Relaxed structures from a DFT study of these cases:
- a Si dangling bond (backed by two O and one Si) with added S near the interface of SiO2 on Si(110)
- a Si dangling bond (backed by two O and one Si) near the interface of SiO2 on Si(110)

They can include metastable forms and reference structures, such as a clean host or a free molecule. Learned potentials proposed many of the starting structures, and made any amorphous part.

A periodic cell (H5O73SSi152, charge +1), relaxed in r2SCAN:
231
Lattice="10.8886 0 0 0 11.5491 0 -0.1241 0.8352 31.0585" pbc="T T T"
Si 1.532 4.117 0.523
Si 1.504 0.324 0.61
Si 7.929 2.158 0.618
Si 7.966 6.077 0.631
Si 2.871 6.063 0.683
Si 1.436 7.908 0.684
Si 2.727 9.875 0.7
Si 6.635 0.206 0.835
Si 2.909 2.21 0.75
Si 6.676 4.131 0.841
Si 8.079 9.927 0.82
Si 6.704 8.034 0.863
Si 9.511 2.195 2.422
Si 0.038 4.11 2.423
Si 9.529 6.033 2.438
Si 0.021 0.295 2.492
Si -0.003 7.954 2.556
Si 9.553 9.906 2.628
Si 4.082 6.04 2.695
Si 4.002 9.881 2.685
Si 5.349 0.249 2.761
Si 4.052 2.205 2.776
Si 5.404 4.114 2.775
Si 5.391 7.991 2.775
Si 8.192 2.185 4.439
Si 8.194 6.029 4.442
Si 1.303 0.271 4.5
Si 1.296 4.115 4.462
Si 1.309 7.953 4.522
Si 6.824 0.263 4.571
Si 2.643 2.195 4.608
Si 6.843 4.109 4.586
Si 2.662 6.032 4.55
Si 6.839 7.96 4.594
Si 2.645 9.887 4.571
Si 8.185 9.891 4.555
Si 10.861 0.257 6.445
Si 9.508 2.178 6.406
Si 10.856 4.108 6.411
Si 4.069 6.023 6.45
Si 9.504 6.032 6.41
Si 5.434 0.26 6.475
Si 4.067 2.185 6.478
Si 5.441 4.103 6.477
Si 5.434 7.951 6.484
Si 10.86 7.951 6.452
Si 4.068 9.881 6.458
Si 9.513 9.88 6.485
Si 8.146 2.173 8.342
Si 1.346 4.099 8.337
Si 8.14 6.025 8.34
Si 1.352 0.249 8.364
Si 6.784 0.251 8.401
Si 2.707 2.175 8.387
Si 6.787 4.097 8.396
Si 2.712 6.02 8.372
Si 1.358 7.947 8.355
Si 6.78 7.947 8.412
Si 2.715 9.875 8.387
Si 8.139 9.873 8.396
Si 4.061 2.166 10.305
Si 9.515 2.165 10.264
Si -0.014 4.094 10.263
Si 5.422 4.09 10.311
Si 4.068 6.016 10.301
Si 9.516 6.021 10.252
Si -0.008 7.944 10.269
Si 5.422 7.944 10.338
Si 4.068 9.869 10.322
Si 9.518 9.864 10.303
Si -0.012 11.788 10.291
Si 5.424 11.794 10.325
Si 2.698 2.154 12.216
Si 8.149 2.159 12.188
Si 1.345 4.088 12.194
Si 6.792 4.089 12.22
Si 2.708 6.013 12.22
Si 8.143 6.018 12.166
Si 1.356 7.944 12.188
Si 8.156 9.862 12.227
Si 1.341 11.776 12.227
Si 6.798 11.778 12.239
Si 6.79 7.945 12.263
Si 2.72 9.866 12.257
Si 4.106 2.126 14.095
Si 9.514 2.15 14.098
Si -0.037 4.084 14.1
Si 5.426 4.066 14.143
Si 4.093 6.024 14.133
Si 9.495 6.013 14.076
Si -0.048 7.942 14.069
Si 5.447 7.942 14.217
Si 4.083 9.865 14.202
Si 9.489 9.86 14.168
Si -0.026 11.775 14.151
Si 5.471 11.774 14.19
Si 1.448 4.062 15.918
Si 1.348 7.99 15.938
Si 2.76 2.146 15.987
Si 8.218 2.138 16.044
Si 2.716 6.021 16.036
Si 8.095 5.995 15.959
Si 6.784 4.044 16.064
Si 8.11 9.821 16.095
Si 2.712 9.892 16.144
Si 1.341 11.808 16.074
Si 6.719 7.919 16.225
Si 6.796 11.797 16.163
Si 9.563 5.593 17.702
Si 0.098 7.425 17.813
Si 4.021 2.223 17.95
Si 0.236 3.924 17.858
Si 9.632 2.151 17.954
Si 5.445 4.087 18.018
Si 3.995 5.964 18.014
Si 4.002 9.948 18.146
Si 9.228 10.169 18.131
Si 0.055 11.731 18.055
Si 5.333 11.859 18.055
Si 5.271 7.913 18.173
H 3.105 2.226 19.13
O 8.65 5.335 19.05
O 8.171 10.952 19.077
O 8.604 2.608 19.167
O 0.981 4.226 19.318
S 9.388 8.314 19.29
O 6.387 4.032 19.379
O 3.018 5.915 19.352
O 0.954 11.588 19.42
O 6.048 7.683 19.617
O 3.194 10.236 19.574
O 5.909 11.92 19.611
Si 7.973 4.008 19.706
Si 0.643 7.859 19.951
Si 1.838 5.252 20.236
Si 7.158 11.17 20.307
Si 1.848 10.641 20.382
O 1.129 9.194 20.677
O 0.903 6.504 20.787
O 6.756 9.763 20.997
Si 6.127 8.271 21.119
O 8.296 4.075 21.26
O 7.879 12.118 21.377
O 2.427 4.511 21.517
O 4.662 8.351 21.818
O 1.964 11.395 21.786
O 7.002 7.285 22.07
O 3.046 2.097 22.366
O 4.891 4.007 22.409
Si 3.305 3.68 22.572
Si 8.717 4.625 22.705
O 9.182 6.19 22.724
Si 7.606 0.909 22.932
Si 2.046 0.974 22.962
O 6.493 2.052 23.033
O 9.94 3.746 23.26
Si 8.119 7.302 23.265
O 0.644 1.674 23.372
Si 4.479 8.39 23.436
Si 6.029 3.522 23.475
O 8.456 8.891 23.459
O 8.975 1.318 23.645
O 7.338 4.468 23.559
O 6.994 11.151 23.613
O 3.268 9.363 23.823
Si 10.191 2.315 23.987
O 4.098 6.908 23.999
O 2.872 4.037 24.096
O 5.879 8.894 24.083
Si 7.27 9.711 24.247
O 2.634 11.823 24.295
O 0.79 10.062 24.601
H 0.38 9.202 24.713
O 7.847 6.853 24.814
Si 2.376 10.301 24.802
O 5.322 3.476 24.931
Si 3.825 3.871 25.409
Si 3.554 6.774 25.531
O 10.173 2.567 25.591
O 1.958 7.079 25.589
O 7.642 9.933 25.8
O 10.27 7.19 25.932
O 9.075 4.895 26.117
O 3.856 5.312 26.143
Si 8.802 6.488 26.076
H 6.747 0.73 26.3
O 3.245 2.708 26.345
O 2.829 10.075 26.343
O 4.34 7.904 26.361
Si 0.796 7.057 26.715
Si 9.477 3.46 26.753
Si 6.791 10.907 26.804
O 5.305 10.325 26.919
Si 4.065 9.33 27.08
O 8.137 2.806 27.397
O 8.101 7.041 27.416
O 1.353 1.304 27.591
O 0.933 5.731 27.6
O 1.007 8.287 27.724
Si 2.633 2.27 27.763
O 10.469 3.617 28.023
O 7.455 10.861 28.276
O 9.844 12.019 28.352
O 2.169 3.612 28.548
O 9.67 9.415 28.511
O 3.726 1.459 28.642
Si 0.809 4.484 28.605
O 3.877 8.947 28.64
O 7.346 4.948 28.694
O 5.927 2.809 28.835
Si 7.442 3.349 28.76
Si 7.392 6.547 28.776
Si 0.52 12.118 28.762
O 5.889 7.148 28.857
Si 0.342 9.175 28.88
O 1.094 10.61 28.939
Si 8.921 10.798 28.905
Si 4.759 8.014 29.635
Si 4.808 2.037 29.696
O 8.296 2.915 30.081
O 0.571 4.939 30.139
O 8.283 6.973 30.075
O 0.648 1.331 30.188
O 0.455 8.506 30.343
O 3.749 7.021 30.424
O 8.868 10.883 30.512
O 5.531 0.874 30.554
H 3.542 10.702 30.615
O 4.022 3.028 30.706
O 5.527 9 30.655
H 5.589 5.033 30.771

A periodic cell (H5O73SSi152, net moment 1 μB), relaxed in r2SCAN:
231
Lattice="10.8886 0 0 0 11.5491 0 -0.1241 0.8352 31.0585" pbc="T T T"
Si 1.526 4.101 0.53
Si 1.511 0.32 0.605
Si 7.936 2.165 0.626
Si 7.966 6.084 0.643
Si 2.872 6.049 0.676
Si 1.445 7.902 0.662
Si 2.735 9.872 0.696
Si 6.644 0.214 0.845
Si 2.914 2.207 0.766
Si 6.68 4.137 0.849
Si 8.081 9.929 0.806
Si 6.696 8.04 0.854
Si 9.515 2.211 2.429
Si 0.04 4.126 2.434
Si 9.53 6.05 2.449
Si 0.026 0.309 2.486
Si 0.006 7.968 2.54
Si 9.556 9.918 2.615
Si 4.079 6.049 2.693
Si 4.004 9.894 2.685
Si 5.355 0.26 2.768
Si 4.058 2.216 2.788
Si 5.407 4.127 2.781
Si 5.391 8.002 2.771
Si 8.197 2.21 4.445
Si 1.305 0.296 4.5
Si 1.298 4.142 4.473
Si 8.199 6.056 4.456
Si 1.311 7.978 4.516
Si 8.191 9.915 4.548
Si 6.829 0.286 4.576
Si 2.646 2.221 4.617
Si 6.846 4.134 4.593
Si 2.666 6.058 4.553
Si 6.839 7.985 4.593
Si 2.648 9.912 4.572
Si -0.023 0.293 6.446
Si 9.512 2.215 6.414
Si 10.86 4.146 6.425
Si 9.507 6.069 6.428
Si 5.437 0.298 6.478
Si 4.069 2.224 6.49
Si 5.446 4.142 6.486
Si 4.072 6.061 6.454
Si -0.023 7.988 6.45
Si 5.438 7.988 6.487
Si 4.071 9.918 6.46
Si 9.517 9.916 6.481
Si 1.358 0.297 8.365
Si 6.787 0.301 8.402
Si 2.712 2.227 8.403
Si 8.152 2.224 8.35
Si 1.348 4.149 8.355
Si 6.791 4.146 8.408
Si 2.718 6.069 8.378
Si 8.146 6.075 8.365
Si 1.36 7.995 8.357
Si 6.783 7.996 8.419
Si 2.721 9.922 8.391
Si 8.143 9.922 8.392
Si -0.005 0.3 10.289
Si 5.428 0.308 10.324
Si 4.065 2.232 10.325
Si 9.523 2.226 10.271
Si -0.013 4.158 10.286
Si 5.434 4.151 10.329
Si 4.072 6.072 10.308
Si 9.514 6.082 10.289
Si -0.004 8.002 10.274
Si 5.428 8 10.347
Si 4.075 9.928 10.326
Si 9.52 9.925 10.299
Si 2.697 2.241 12.237
Si 8.164 2.228 12.198
Si 1.335 4.167 12.226
Si 6.807 4.154 12.241
Si 2.717 6.078 12.227
Si 8.157 6.086 12.226
Si 1.363 8.009 12.188
Si 8.156 9.927 12.219
Si 1.349 11.852 12.223
Si 6.801 11.857 12.235
Si 6.792 8.009 12.274
Si 2.72 9.937 12.254
Si 4.078 2.248 14.139
Si 9.525 2.224 14.114
Si 4.113 6.077 14.131
Si -0.004 8.009 14.087
Si 9.504 9.921 14.142
Si -0.024 11.842 14.136
Si -0.036 4.166 14.151
Si 5.468 4.15 14.178
Si 9.504 6.109 14.159
Si 5.433 8.021 14.215
Si 4.089 9.952 14.189
Si 5.439 11.884 14.16
Si 1.42 7.99 15.941
Si 2.708 2.205 16.039
Si 1.374 4.158 16.038
Si 2.753 6.039 16.032
Si 8.086 9.958 16.028
Si 8.225 2.25 16.059
Si 6.847 4.168 16.106
Si 8.151 6.171 16.092
Si 2.723 9.937 16.125
Si 1.34 11.857 16.051
Si 6.776 11.897 16.098
Si 6.714 8.045 16.209
Si -0.004 8.159 17.757
Si 9.464 10.064 17.892
Si 4.034 2.124 17.966
Si 9.636 2.355 17.977
Si 5.439 3.972 18.007
Si 0.117 4.311 18.009
Si 4.104 5.908 17.963
Si 5.401 11.754 18.037
Si 0.006 11.902 17.988
Si 9.353 6.012 18.15
Si 5.276 7.907 18.165
Si 3.937 9.913 18.182
O 8.112 5.07 18.739
H 3.155 2.196 19.173
O 8.566 2.488 19.238
O 8.568 10.232 19.265
O 1.036 4.377 19.386
O 3.26 5.795 19.366
O 0.872 11.687 19.376
O 6.346 11.678 19.386
O 6.182 3.683 19.48
O 2.986 10.135 19.535
O 6.039 7.609 19.613
Si 7.779 3.832 19.707
S 9.268 7.285 19.989
Si 0.424 7.904 19.982
Si 7.44 10.846 20.237
Si 2.001 5.352 20.253
Si 1.652 10.64 20.338
O 1.276 6.729 20.703
O 0.752 9.326 20.701
Si 6.107 8.153 21.129
O 6.751 9.634 21.062
O 8.271 4.155 21.19
O 8.08 11.868 21.313
O 2.458 4.566 21.569
O 1.903 11.392 21.736
O 4.623 8.27 21.791
O 6.901 7.148 22.148
O 3.018 2.078 22.324
O 4.909 3.933 22.377
Si 3.316 3.652 22.555
Si 8.699 4.568 22.677
Si 7.671 0.793 22.801
O 6.583 1.98 22.775
O 9.158 6.123 22.828
Si 2.036 0.939 22.921
O 9.923 3.658 23.181
Si 8.056 7.222 23.301
O 0.657 1.634 23.404
Si 6.06 3.377 23.382
Si 4.428 8.33 23.399
O 8.386 8.817 23.447
O 8.982 1.232 23.611
O 7.344 4.346 23.553
O 6.973 11.119 23.557
O 3.176 9.259 23.775
Si 10.174 2.255 23.955
O 4.102 6.845 23.988
O 2.917 3.97 24.099
O 5.794 8.899 24.073
Si 7.21 9.678 24.203
O 2.664 11.763 24.231
H 0.348 9.202 24.62
O 0.765 10.066 24.635
O 5.354 3.245 24.843
Si 2.365 10.256 24.76
O 7.793 6.814 24.865
Si 3.908 3.764 25.372
Si 3.598 6.676 25.525
O 10.124 2.534 25.559
O 1.993 6.927 25.623
O 7.607 9.911 25.753
O 10.281 7.147 25.906
O 9.074 4.869 26.132
O 4.005 5.215 26.093
Si 8.805 6.461 26.084
O 2.858 10.024 26.292
H 6.689 12.245 26.277
O 3.304 2.65 26.352
O 4.345 7.828 26.365
Si 9.465 3.422 26.74
Si 0.799 7.014 26.707
Si 6.777 10.874 26.777
O 5.312 10.256 26.949
Si 4.066 9.265 27.058
O 8.126 2.784 27.405
O 8.148 7.031 27.441
O 1.371 1.291 27.578
O 0.869 5.735 27.665
O 1.017 8.284 27.671
Si 2.651 2.255 27.759
O 10.477 3.559 28.001
O 7.478 10.852 28.234
O 9.863 12.01 28.343
O 2.174 3.611 28.516
O 9.689 9.406 28.497
Si 0.79 4.444 28.611
O 3.856 8.894 28.623
O 3.721 1.451 28.673
O 7.361 4.941 28.703
Si 0.538 12.105 28.748
O 5.922 2.816 28.845
Si 7.443 3.342 28.766
Si 7.414 6.54 28.786
Si 0.365 9.161 28.844
O 5.909 7.14 28.859
O 1.115 10.598 28.914
Si 8.933 10.787 28.882
Si 4.761 7.993 29.627
Si 4.808 2.042 29.711
O 8.297 2.908 30.088
O 8.295 6.968 30.092
O 0.669 1.319 30.174
O 0.552 4.862 30.156
O 0.489 8.489 30.306
O 3.766 6.993 30.427
O 8.858 10.874 30.489
O 5.537 0.883 30.566
O 5.518 8.995 30.642
H 3.55 10.707 30.611
O 4.026 3.04 30.717
H 5.599 5.038 30.774

A periodic cell (H5O73SSi152, charge +1), relaxed in r2SCAN:
231
Lattice="10.8886 0 0 0 11.5491 0 -0.1241 0.8352 31.0585" pbc="T T T"
Si 1.526 4.103 0.535
Si 1.501 0.315 0.611
Si 7.926 2.158 0.629
Si 7.962 6.076 0.633
Si 2.87 6.052 0.677
Si 1.437 7.899 0.678
Si 2.725 9.868 0.703
Si 6.639 0.204 0.846
Si 2.906 2.201 0.765
Si 6.67 4.131 0.847
Si 8.077 9.92 0.813
Si 6.696 8.031 0.862
Si 9.507 2.2 2.431
Si 0.033 4.115 2.436
Si 9.521 6.036 2.446
Si 0.016 0.297 2.491
Si -0.005 7.955 2.552
Si 9.549 9.907 2.623
Si 4.073 6.039 2.696
Si 3.996 9.881 2.69
Si 5.345 0.248 2.768
Si 4.049 2.204 2.789
Si 5.398 4.116 2.781
Si 5.384 7.99 2.776
Si 8.184 2.193 4.446
Si 1.295 0.279 4.502
Si 1.288 4.124 4.475
Si 8.187 6.038 4.452
Si 1.3 7.96 4.525
Si 6.817 0.269 4.577
Si 2.634 2.203 4.617
Si 6.835 4.117 4.594
Si 2.654 6.04 4.553
Si 6.829 7.967 4.598
Si 2.636 9.894 4.575
Si 8.178 9.897 4.552
Si 10.851 0.27 6.446
Si 9.497 2.192 6.414
Si 10.845 4.122 6.424
Si 9.493 6.045 6.423
Si 5.422 0.274 6.478
Si 4.056 2.2 6.489
Si 5.431 4.118 6.485
Si 4.057 6.037 6.455
Si 5.423 7.965 6.488
Si 10.85 7.964 6.456
Si 4.056 9.894 6.464
Si 9.503 9.893 6.483
Si 8.134 2.194 8.349
Si 1.34 0.268 8.365
Si 6.77 0.271 8.402
Si 2.693 2.197 8.398
Si 1.33 4.119 8.355
Si 6.775 4.117 8.407
Si 2.699 6.039 8.379
Si 8.127 6.046 8.356
Si 1.343 7.965 8.364
Si 6.766 7.967 8.419
Si 2.701 9.892 8.394
Si 8.126 9.893 8.392
Si 4.046 2.196 10.318
Si 9.5 2.189 10.273
Si -0.034 4.122 10.284
Si 5.411 4.116 10.325
Si 4.053 6.039 10.308
Si 9.495 6.048 10.277
Si -0.025 7.968 10.28
Si 5.407 7.967 10.345
Si 4.053 9.893 10.33
Si 9.502 9.891 10.299
Si -0.025 11.815 10.29
Si 5.406 11.82 10.322
Si 2.678 2.2 12.227
Si 8.132 2.185 12.196
Si 1.321 4.128 12.221
Si 6.78 4.114 12.237
Si 2.699 6.042 12.23
Si 8.125 6.045 12.2
Si 1.34 7.968 12.199
Si 8.134 9.889 12.216
Si 1.329 11.813 12.223
Si 6.769 11.808 12.239
Si 6.769 7.973 12.272
Si 2.695 9.895 12.261
Si 4.065 2.203 14.122
Si 9.5 2.183 14.105
Si -0.055 4.119 14.14
Si 4.09 6.047 14.139
Si 9.472 6.05 14.121
Si -0.055 7.959 14.087
Si 9.482 9.89 14.14
Si -0.043 11.807 14.136
Si 5.438 4.11 14.175
Si 5.421 7.985 14.225
Si 4.04 9.892 14.214
Si 5.406 11.827 14.169
Si 2.713 2.154 16.021
Si 1.375 4.093 16.015
Si 8.09 6.105 16.025
Si 1.332 7.876 15.968
Si 8.078 9.926 16.033
Si 1.329 11.822 16.046
Si 8.207 2.208 16.051
Si 6.796 4.103 16.113
Si 2.745 5.977 16.055
Si 6.749 11.859 16.104
Si 6.701 8.015 16.227
Si 2.655 9.861 16.164
Si 0.089 8.493 17.838
Si 9.438 10.275 17.884
Si 3.999 2.098 17.968
Si 9.621 2.357 17.965
Si 5.413 3.935 18.044
Si 0.152 4.24 17.988
Si 9.285 5.761 18.009
Si 4.096 5.89 17.989
Si 5.37 11.738 18.036
Si 0.05 11.994 18
Si 5.265 7.895 18.176
Si 3.907 9.894 18.198
O 8.104 5.025 18.849
H 3.104 2.153 19.164
O 8.546 2.434 19.222
S 9.423 7.503 19.324
O 8.581 10.345 19.282
O 1.011 4.362 19.398
O 3.212 5.827 19.374
O 0.87 11.695 19.401
O 6.3 11.691 19.392
O 6.16 3.622 19.512
O 6.053 7.627 19.61
O 2.98 10.135 19.571
Si 7.753 3.743 19.76
Si 0.643 8.01 19.965
Si 1.98 5.331 20.265
Si 7.418 10.908 20.256
Si 1.675 10.693 20.386
O 1.204 6.705 20.698
O 0.789 9.362 20.825
O 6.771 9.656 21.048
Si 6.118 8.179 21.126
O 8.277 4.035 21.232
O 8.027 11.945 21.325
O 2.454 4.586 21.589
O 4.641 8.276 21.797
O 1.94 11.458 21.758
O 6.963 7.175 22.089
O 3.04 2.123 22.365
O 4.918 3.984 22.41
Si 3.328 3.696 22.596
Si 8.711 4.565 22.688
O 9.173 6.131 22.704
Si 7.658 0.829 22.84
O 6.556 2.002 22.854
Si 2.058 0.987 22.966
O 9.946 3.698 23.231
Si 8.106 7.236 23.259
O 0.668 1.665 23.425
Si 6.059 3.422 23.43
Si 4.459 8.344 23.414
O 8.432 8.83 23.422
O 8.989 1.271 23.609
O 7.354 4.384 23.567
O 7 11.119 23.568
O 3.238 9.312 23.786
Si 10.184 2.279 23.987
O 4.103 6.865 23.996
O 2.917 4.023 24.13
O 5.854 8.873 24.052
Si 7.255 9.674 24.204
O 2.682 11.796 24.262
O 0.795 10.081 24.596
H 0.366 9.229 24.699
O 7.862 6.805 24.814
Si 2.389 10.281 24.774
O 5.353 3.308 24.886
Si 3.899 3.806 25.414
Si 3.602 6.71 25.54
O 10.133 2.532 25.588
O 1.999 6.969 25.627
O 7.639 9.895 25.755
O 10.294 7.156 25.924
O 9.087 4.87 26.134
O 3.996 5.256 26.131
Si 8.821 6.463 26.081
O 2.85 10.039 26.309
H 6.764 12.245 26.265
O 3.287 2.677 26.368
O 4.365 7.867 26.356
Si 0.813 7.018 26.724
Si 9.466 3.428 26.762
Si 6.804 10.873 26.769
O 5.317 10.297 26.9
Si 4.081 9.298 27.059
O 8.123 2.788 27.41
O 8.121 7.028 27.416
O 1.363 1.29 27.586
O 0.898 5.717 27.65
O 1.028 8.275 27.703
Si 2.642 2.253 27.775
O 10.471 3.569 28.025
O 7.474 10.827 28.239
O 9.854 12 28.347
O 2.169 3.599 28.549
O 9.689 9.396 28.501
Si 0.794 4.448 28.624
O 3.883 8.929 28.622
O 3.72 1.441 28.671
O 7.35 4.942 28.698
O 5.915 2.812 28.847
Si 7.433 3.343 28.771
Si 7.403 6.541 28.776
Si 0.529 12.102 28.756
O 5.9 7.144 28.855
Si 0.362 9.158 28.864
O 1.109 10.596 28.928
Si 8.93 10.775 28.89
Si 4.761 8.005 29.629
Si 4.805 2.031 29.713
O 8.289 2.909 30.091
O 8.287 6.968 30.08
O 0.655 1.315 30.182
O 0.551 4.886 30.162
O 0.473 8.491 30.328
O 3.75 7.013 30.419
O 8.855 10.862 30.496
O 5.537 0.871 30.564
H 3.543 10.698 30.621
O 4.022 3.024 30.723
O 5.521 8.995 30.652
H 5.584 5.031 30.776

A periodic cell (H5O73SSi152, charge -1), relaxed in r2SCAN:
231
Lattice="10.8886 0 0 0 11.5491 0 -0.1241 0.8352 31.0585" pbc="T T T"
Si 1.509 4.088 0.528
Si 1.503 0.309 0.61
Si 7.926 2.15 0.631
Si 7.955 6.073 0.65
Si 2.858 6.035 0.682
Si 1.435 7.89 0.655
Si 2.725 9.861 0.699
Si 6.628 0.202 0.846
Si 2.903 2.199 0.769
Si 8.068 9.918 0.807
Si 6.67 4.123 0.854
Si 6.683 8.028 0.857
Si 9.505 2.197 2.433
Si 0.029 4.113 2.435
Si 0.017 0.296 2.49
Si 9.52 6.038 2.452
Si -0.003 7.956 2.537
Si 9.543 9.906 2.616
Si 4.067 6.037 2.697
Si 3.993 9.881 2.689
Si 5.345 0.248 2.77
Si 4.048 2.205 2.791
Si 5.398 4.115 2.785
Si 5.381 7.99 2.775
Si 1.296 0.283 4.504
Si 8.188 2.197 4.451
Si 1.289 4.129 4.475
Si 8.191 6.044 4.46
Si 1.3 7.966 4.516
Si 6.82 0.274 4.579
Si 2.637 2.208 4.621
Si 6.838 4.122 4.597
Si 2.657 6.045 4.558
Si 6.83 7.972 4.597
Si 2.64 9.899 4.576
Si 8.184 9.902 4.552
Si 9.504 2.202 6.419
Si 10.854 4.133 6.428
Si 9.5 6.056 6.43
Si 5.431 0.284 6.483
Si 10.859 0.28 6.452
Si 4.061 2.21 6.494
Si 5.439 4.129 6.491
Si 4.064 6.048 6.459
Si 5.432 7.975 6.492
Si 10.86 7.975 6.454
Si 4.062 9.905 6.465
Si 9.509 9.903 6.485
Si 1.352 0.283 8.371
Si 6.781 0.287 8.407
Si 2.708 2.213 8.409
Si 8.146 2.21 8.357
Si 1.342 4.136 8.359
Si 6.785 4.133 8.412
Si 2.713 6.056 8.385
Si 8.141 6.061 8.368
Si 1.353 7.982 8.364
Si 6.776 7.982 8.424
Si 2.716 9.908 8.398
Si 8.138 9.908 8.397
Si -0.011 0.285 10.297
Si 5.426 0.294 10.331
Si 4.062 2.218 10.331
Si 9.52 2.213 10.278
Si -0.016 4.146 10.289
Si 5.431 4.138 10.335
Si 4.068 6.059 10.315
Si 9.509 6.069 10.291
Si -0.006 7.988 10.284
Si 4.07 9.914 10.334
Si 9.515 9.909 10.304
Si 5.426 7.987 10.354
Si 2.691 2.222 12.239
Si 8.164 2.218 12.205
Si 6.804 4.143 12.246
Si 1.334 4.152 12.229
Si 2.714 6.066 12.235
Si 8.159 6.074 12.231
Si 1.357 7.995 12.204
Si 8.155 9.914 12.227
Si 1.345 11.834 12.23
Si 6.802 11.846 12.24
Si 6.79 7.995 12.282
Si 2.719 9.921 12.264
Si 4.069 2.229 14.142
Si 9.528 2.211 14.121
Si 4.107 6.067 14.141
Si 0.003 7.996 14.114
Si 9.505 9.902 14.147
Si -0.024 11.827 14.146
Si 5.454 4.131 14.177
Si -0.035 4.157 14.152
Si 9.502 6.097 14.164
Si 5.434 8.007 14.228
Si 4.094 9.944 14.198
Si 5.442 11.872 14.165
Si 2.697 2.209 16.043
Si 1.365 4.166 16.044
Si 2.728 6.061 16.027
Si 1.401 8.023 15.994
Si 8.098 9.925 16.039
Si 8.229 2.225 16.067
Si 6.846 4.14 16.081
Si 8.169 6.101 16.105
Si 2.726 9.94 16.12
Si 1.332 11.856 16.07
Si 6.791 11.867 16.097
Si 6.739 7.996 16.205
Si 10.809 8.022 17.783
Si 4.097 5.905 17.942
Si 9.486 10.001 17.904
Si 4.047 2.124 17.958
Si 9.647 2.361 17.987
Si 5.444 3.981 17.981
Si 0.077 4.332 17.997
Si 5.41 11.748 18.032
Si -0.025 11.876 18.005
Si 9.414 6.117 18.144
Si 5.285 7.894 18.157
Si 3.949 9.909 18.174
O 8.131 5.192 18.77
H 3.173 2.191 19.169
O 8.567 2.564 19.234
O 8.54 10.199 19.249
O 1.025 4.391 19.369
O 3.277 5.762 19.355
O 0.874 11.676 19.382
O 6.341 11.673 19.394
O 6.195 3.743 19.454
O 3.008 10.148 19.534
O 6.038 7.594 19.614
Si 7.791 3.924 19.684
Si 0.388 7.895 20.023
Si 1.997 5.356 20.233
S 9.279 7.284 20.185
Si 7.435 10.821 20.228
Si 1.665 10.628 20.332
O 1.323 6.743 20.709
O 0.791 9.318 20.731
Si 6.114 8.133 21.127
O 6.739 9.623 21.073
O 8.228 4.188 21.203
O 8.087 11.838 21.308
O 2.457 4.548 21.546
O 1.903 11.385 21.742
O 4.626 8.253 21.789
O 6.883 7.133 22.177
O 3.022 2.072 22.339
O 4.911 3.922 22.376
Si 3.314 3.652 22.541
Si 8.684 4.553 22.688
Si 7.668 0.77 22.788
O 6.578 1.955 22.767
Si 2.041 0.93 22.921
O 9.151 6.091 22.917
O 9.912 3.624 23.155
Si 8.048 7.212 23.315
O 0.654 1.607 23.42
Si 6.055 3.351 23.378
Si 4.431 8.316 23.392
O 8.383 8.809 23.461
O 8.98 1.199 23.609
O 7.342 4.305 23.583
O 6.966 11.107 23.56
O 3.181 9.251 23.764
Si 10.163 2.236 23.946
O 4.101 6.836 23.991
H 0.363 9.573 23.967
O 2.912 3.976 24.087
O 5.783 8.895 24.088
Si 7.202 9.667 24.208
O 2.657 11.74 24.232
O 5.336 3.207 24.835
O 0.788 9.887 24.768
Si 2.371 10.23 24.764
O 7.75 6.826 24.886
Si 3.898 3.752 25.357
Si 3.588 6.658 25.521
O 10.104 2.528 25.55
O 1.984 6.893 25.615
O 7.597 9.911 25.759
O 10.253 7.114 25.909
O 9.023 4.854 26.129
O 4.012 5.198 26.087
Si 8.775 6.452 26.083
O 3.281 2.644 26.34
O 2.865 10.032 26.299
H 6.648 12.232 26.287
O 4.322 7.81 26.374
Si 9.445 3.417 26.731
Si 0.781 7.021 26.682
Si 6.762 10.862 26.785
O 5.312 10.222 26.984
Si 4.052 9.246 27.067
O 8.12 2.764 27.414
O 8.132 7.02 27.452
O 1.358 1.291 27.58
O 0.858 5.755 27.673
O 1.009 8.289 27.651
Si 2.636 2.258 27.752
O 10.467 3.568 27.985
O 7.473 10.856 28.239
O 9.856 12.006 28.351
O 2.161 3.615 28.506
O 9.682 9.401 28.501
Si 0.778 4.455 28.598
O 3.834 8.872 28.633
O 3.709 1.455 28.666
O 7.358 4.926 28.717
Si 7.439 3.327 28.772
Si 7.403 6.526 28.793
Si 0.361 9.155 28.83
Si 0.532 12.1 28.751
O 5.916 2.807 28.852
O 5.894 7.119 28.869
O 1.109 10.593 28.913
Si 8.927 10.782 28.885
Si 4.746 7.975 29.633
Si 4.794 2.037 29.71
O 8.291 2.89 30.094
O 8.282 6.958 30.099
O 0.664 1.311 30.178
O 0.539 4.851 30.152
O 0.491 8.479 30.293
O 3.757 6.973 30.437
O 8.85 10.865 30.494
O 5.518 0.875 30.568
O 5.505 8.98 30.645
H 3.539 10.698 30.613
O 4.011 3.034 30.716
H 5.591 5.024 30.778
